Computed values

Within HSE06, on the structure from r2SCAN+rVV10, NaPF6 (sodium hexafluorophosphate) (space group No. 173) is found to have an electronic permittivity in HSE06 of 1.66.
Within HSE06, on the structure from r2SCAN, Li2ZnSe2 (space group P3m1) is found to have an electronic permittivity in HSE06 of 5.31.
Within HSE06, on the structure from r2SCAN, Pb5Ti6O15(SeO3)2 (space group R-3m) is found to have an electronic permittivity in HSE06 of 5.60.
Within HSE06, on the structure from r2SCAN, K2N12Zn (space group No. 81) is found to have an electronic permittivity in HSE06 of 2.04.
GaKSe2 (space group No. 140) was studied in HSE06, on the structure from r2SCAN+rVV10, where its electronic permittivity in HSE06 equals 5.10.
Within HSE06, on the structure from r2SCAN, Be2F8LiNa3 (space group No. 15) is found to have an electronic permittivity in HSE06 of 1.82.
Within HSE06, on the structure from r2SCAN, hexagonal beta-cuprous thiocyanate is found to have an electronic permittivity in HSE06 of 4.02.
Within HSE06, on the structure from r2SCAN+rVV10, Cs3Hf2S10Sc3 (space group No. 8) is found to have an electronic permittivity in HSE06 of 4.78.
northupite (C2ClMgNa3O6) was studied in HSE06, on the structure from r2SCAN, where its electronic permittivity in HSE06 equals 2.26.
BH2O5V (space group No. 9) was studied in HSE06, on the structure from r2SCAN, where its electronic permittivity in HSE06 equals 3.79.
Within HSE06, on the structure from r2SCAN+rVV10, CaInSbTe (space group No. 156) is found to have an electronic permittivity in HSE06 of 9.65.
trigonal rubidium hexafluorogermanate was studied in HSE06, on the structure from r2SCAN, where its electronic permittivity in HSE06 equals 2.04.
VO2F (space group Cc) was studied in HSE06, on the structure from r2SCAN, where its electronic permittivity in HSE06 equals 4.34.
LuInF6 (space group R-3) was studied in HSE06, on the structure from r2SCAN, where its electronic permittivity in HSE06 equals 1.98.
Within HSE06, on the structure from r2SCAN, Mg3NSb (space group No. 221) is found to have an electronic permittivity in HSE06 of 10.19.
Within HSE06, on the structure from r2SCAN+rVV10, BrCl5Na2 (space group No. 12) is found to have an electronic permittivity in HSE06 of 3.23.
Within HSE06, on the structure from r2SCAN+rVV10, γ-disodium tetrafluoroberyllate is found to have an electronic permittivity in HSE06 of 1.72.